DFT results

* gas-phase oxidative addition CoCp(CO) + N2H4 → Co(NH2)2Cp(CO): ωB97X-D3(BJ) ΔS_rxn at 298 K and 1 bar -179.5 J/(mol K), zero-point energy correction to the reaction enthalpy 1.5 kJ mol⁻¹
* addition reaction MoO2F2 + CH3OH → MoO(CH3O)(OH)F2 in the gas phase: ωB97X-D3(BJ) ΔS_rxn at 298 K and 1 bar -154.6 J/(mol K), zero-point energy correction to the reaction enthalpy 4.5 kJ mol⁻¹
* gas-phase reaction CH3CH2SH + Si(CH3)(OSiH3)3 → CH4 + Si(OSiH3)3(SCH2CH3), second reactant: a molecular model of a methyl; surface modeled: a low-k organosilicate: ωB97X-D3(BJ) ΔS_rxn at 298 K and 1 bar -36.7 J/(mol K), zero-point energy correction to the reaction enthalpy 3.2 kJ mol⁻¹
* vapor-phase oxidative addition (OA) step RuCl4 + H2 → RuH2Cl4: ωB97X-D3(BJ) (remark: a ground state's spin is unsure; a structure keeps a stray imaginary mode; spin-contaminated; a species has a lower, rearranged form; the bond is only partly broken in the product) ΔS_rxn at 298 K and 1 bar -108.4 J/(mol K), zero-point energy correction to the reaction enthalpy 13.2 kJ mol⁻¹
* gas-phase reaction between Al(CH3)2Cl and SiCl2 yielding the insertion product Al(SiCl3)(CH3)2: ωB97X-D3(BJ) ΔS_rxn at 298 K and 1 bar -166.0 J/(mol K), zero-point energy correction to the reaction enthalpy 5.0 kJ mol⁻¹
* gas-phase ligand exchange between AlF3 and AlCl3 to form AlClF2 and AlCl2F: ωB97X-D3(BJ) ΔS_rxn at 298 K and 1 bar 18.8 J/(mol K), zero-point energy correction to the reaction enthalpy 0.0 kJ mol⁻¹
* gas-phase ligand exchange between GaF3 and TiCl4 to form GaClF2 and TiCl3F: ωB97X-D3(BJ) ΔS_rxn at 298 K and 1 bar 21.1 J/(mol K), zero-point energy correction to the reaction enthalpy 0.4 kJ mol⁻¹
* gas-phase oxidative addition RhCp + Si2H6 → Rh(SiH3)2Cp: ωB97X-D3(BJ) ΔS_rxn at 298 K and 1 bar -157.9 J/(mol K), zero-point energy correction to the reaction enthalpy 8.4 kJ mol⁻¹